First-principles data

| Crystal | Symmetry | Method | Theoretical energy band gap [eV] |
|---|---|---|---|
| scandium aluminate (ScAlO₃) | P6₃/mmc | GW (G₀W₀@r²SCAN) | 7.12 |
| niobium tetrafluoride (NbF₄) | I4/mmm | HSE06 | 2.47 |
| Rb₂BeSnTe₄ | C2/c | r²SCAN+rVV10 | 0.70 |
| Cs₃InSb₂ | Immm | HSE06 | 1.28 |
| delafossite LuAgO₂ | - | HSE06 | 3.50 |
| Ta₅BiO | P4/mmm | r²SCAN+rVV10 | 0.00 |
| Ti2Be3Ge | P63/mmc | r²SCAN | 0.00 |
| Zn₂Ga₃RhO₈ | R-3m | HSE06 | 3.53 |
| Cs₄Mg₂CdZn₃Te₈ | C2 | r²SCAN | 2.61 |
| ordered Ge₀.₅Si₀.₅S₂ | I-4 | HSE06 | 3.64 |
| K2NbSbO6 | Fm-3m | HSE06 | 4.12 |
| CdZnTeBr2 | Imm2 | r²SCAN | 1.73 |